Computed values

Cd3GaN (Pm-3m) was studied in r2SCAN+SOC, where its density of states within about 0.2 eV of the Fermi level equals 0.538 states/eV per atom. CuIn4 (I4/mmm) was studied in DFT (PBEsol), where its density of states within about 0.2 eV of the Fermi level equals 0.405 states/eV per atom. Within DFT (r2SCAN), Nb2AsP (#44) (remark: doubtful) is found to have a density of states within about 0.2 eV of the Fermi level of 0.155 states/eV per atom. Within DFT (PBE), WZrS2Te2 (#187) is found to have a density of states within about 0.2 eV of the Fermi level of 0.491 states/eV per atom. Within DFT (PBE), Zr2OsCu (#123) (uniaxial [110] strain of -0.8%) (remark: doubtful: the differences between the cells may be largely numerical noise or rounding) is found to have a density of states within about 0.2 eV of the Fermi level of 0.804 states/eV per atom and a mean Fermi velocity of 3.233 10⁵ m/s. Within DFT (PBE), TiNbGe2 (#65) (+1.2% shear deformation between [010] and [001]) is found to have a density of states within about 0.2 eV of the Fermi level of 0.524 states/eV per atom, an energy relative to the unstrained cell of 0.268 meV/atom and a shear stress of 0.425 GPa. Within TPSS, Ti2SiN (#166) is found to have a density of states within about 0.2 eV of the Fermi level of 0.656 states/eV per atom and a mean Fermi velocity of 4.083 10⁵ m/s. Within DFT (PBEsol), WMoN2 (#164) (constrained to the TaMoN2 lattice) is found to have a density of states within about 0.2 eV of the Fermi level of 0.454 states/eV per atom and a mean Fermi velocity of 7.140 10⁵ m/s. Within DFT-LDA, Sc (#166) (biaxially strained by +2% in the (0001) plane) is found to have a density of states within about 0.2 eV of the Fermi level of 1.743 states/eV per atom, a mean Fermi velocity of 2.241 10⁵ m/s, an energy relative to the unstrained cell of 6.750 meV/atom and a mean in-plane stress, positive in tension of 2.304 GPa. Zn3Ge2 (#127) (12 GPa) was studied in rSCAN, where its density of states within about 0.2 eV of the Fermi level equals 0.315 states/eV per atom. Al4As3 (#166) (constrained to the Sn4As3 lattice) was studied in DFT-LDA (remark: doubtful), where its density of states within about 0.2 eV of the Fermi level equals 0.408 states/eV per atom. W2Mo (#67) (biaxially strained by +3.6% in the (001) plane) was studied in DFT (PBEsol), where its density of states within about 0.2 eV of the Fermi level equals 0.523 states/eV per atom. MgCuO2 (Amm2) (on the lattice of MgSnO2) was studied in PBE+D3(BJ), where its density of states within about 0.2 eV of the Fermi level equals 0.594 states/eV per atom, its mean Fermi velocity equals 2.320 10⁵ m/s, its spin polarisation near the Fermi level equals -46.61 % and its largest spin moment on one atom equals 0.348 μB. Within PW91, TiNbSi2 (Pmm2) is found to have a density of states within about 0.2 eV of the Fermi level of 0.583 states/eV per atom and a mean Fermi velocity of 4.591 10⁵ m/s. Cu2PbTiO4 (I-4m2) was studied in DFT (PBEsol) (remark: doubtful), where its density of states within about 0.2 eV of the Fermi level equals 0.307 states/eV per atom. Within DFT-LDA, MnFe3 (#187) is found to have a density of states within about 0.2 eV of the Fermi level of 1.140 states/eV per atom and a mean Fermi velocity of 3.332 10⁵ m/s. Within PBE+D3(BJ), ZrV2SSe5 (P3m1) (-1.2% biaxial strain in the (0001) plane) is found to have a density of states within about 0.2 eV of the Fermi level of 0.444 states/eV per atom, a spin polarisation near the Fermi level of 21.30 %, a largest spin moment on one atom of 0.921 μB, an energy relative to the unstrained cell of 2.139 meV/atom and a mean in-plane stress, positive in tension of -1.159 GPa. Mn3Fe3GaSi (#160) was studied in LAK, where its density of states within about 0.2 eV of the Fermi level equals 0.547 states/eV per atom, its spin polarisation near the Fermi level equals -21.90 % and its largest spin moment on one atom equals 3.169 μB. LaAl2 (Fd-3m) (on the lattice of CaAl2) was studied in DFT (PBEsol), where its density of states within about 0.2 eV of the Fermi level equals 0.621 states/eV per atom. Within r2SCAN+rVV10, VReS2Te2 (#187) ((0001) plane strained biaxially by +1.5%, remaining dimensions unchanged) is found to have a density of states within about 0.2 eV of the Fermi level of 0.623 states/eV per atom. Within DFT (PBE), TaV2NbSi4 (#47) (4 GPa) is found to have a density of states within about 0.2 eV of the Fermi level of 0.620 states/eV per atom. KVOTe (#25) was studied in DFT (PBEsol), where its density of states within about 0.2 eV of the Fermi level equals 0.315 states/eV per atom, its mean Fermi velocity equals 3.971 10⁵ m/s, its spin polarisation near the Fermi level equals 60.61 % and its largest spin moment on one atom equals 2.062 μB. Fe2PtNi (#65) was studied in DFT (PBEsol), where its density of states within about 0.2 eV of the Fermi level equals 0.635 states/eV per atom, its mean Fermi velocity equals 4.160 10⁵ m/s, its spin polarisation near the Fermi level equals -39.18 % and its largest spin moment on one atom equals 2.671 μB. Pb5C3Ge2 (#156) (4.5 GPa) was studied in DFT (r2SCAN), where its density of states within about 0.2 eV of the Fermi level equals 0.216 states/eV per atom. Within SCAN, TiBiFe2O6 (#146) (biaxially strained by -3% in the (11-20) plane) is found to have a density of states within about 0.2 eV of the Fermi level of 0.538 states/eV per atom, a spin polarisation near the Fermi level of 0.15 % and a largest spin moment on one atom of 3.830 μB. Within DFT (PBE), AuInO2 (P3m1) is found to have a density of states within about 0.2 eV of the Fermi level of 0.517 states/eV per atom and a mean Fermi velocity of 1.121 10⁵ m/s. HfN (P63/mmc) (+1.5% biaxial strain in the (0001) plane) was studied in DFT (PBE) (remark: doubtful: the k-mesh, or the interpolation on it, may be too coarse), where its density of states within about 0.2 eV of the Fermi level equals 0.246 states/eV per atom and its mean Fermi velocity equals 5.203 10⁵ m/s. LaGa2 (#191) was studied in DFT-LDA, where its density of states within about 0.2 eV of the Fermi level equals 0.581 states/eV per atom and its mean Fermi velocity equals 4.372 10⁵ m/s. Nb3Mo2N5 (C2/m) (on the lattice of Nb3Cr2N5) was studied in DFT (PBE), where its density of states within about 0.2 eV of the Fermi level equals 0.487 states/eV per atom. Within DFT (PBEsol), WGeSi (#8) (+3% axial strain along [010] at fixed cross-section) is found to have a density of states within about 0.2 eV of the Fermi level of 0.167 states/eV per atom, an energy relative to the unstrained cell of 16.60 meV/atom and a uniaxial stress, positive in tension of 12.13 GPa. YVTe4 (#187) (1.5 GPa) was studied in DFT (PBE), where its density of states within about 0.2 eV of the Fermi level equals 0.548 states/eV per atom, its spin polarisation near the Fermi level equals 1.05 % and its largest spin moment on one atom equals 1.087 μB. Ti2V2Si3Ge (#25) (uniaxial [001] strain of +3%) was studied in DFT (PBE), where its density of states within about 0.2 eV of the Fermi level equals 0.670 states/eV per atom.